With LDA, we obtain for Cs2ZnF5 (P4/mmm) ((001)-plane biaxial strain: -1%) (remark: without LO-TO splitting) a highest phonon wavenumber at q = 0 (without LO–TO splitting) of 467 cm-1.
With PET-OMat-S (machine-learned potential), we obtain for CaGe2O5 (P-1) (+1% biaxial strain in the (100) plane) (remark: without LO-TO splitting) a highest phonon wavenumber at q = 0 (without LO–TO splitting) of 790 cm-1.
With PET-OMat-S (machine-learned potential), we obtain for Nb2Mn (I4/mmm) (remark: without LO-TO splitting) a highest phonon wavenumber at q = 0 (without LO–TO splitting) of 241 cm-1.
Calculations on LaNi2B2C (I4/mmm) (lattice fixed to that of LaIr2B2C) with r²SCAN (remark: without LO-TO splitting) yield a highest phonon wavenumber at q = 0 (without LO–TO splitting) of 1126 cm-1.